Be4SO3 (space group Amm2, No. 38) (-1% equibiaxial strain in (001)) was studied in r2SCAN+D3(BJ), where its strain energy Es equals 1.950 meV atom⁻¹ and its avg. in-plane stress (+ = tension) equals -3.603 GPa.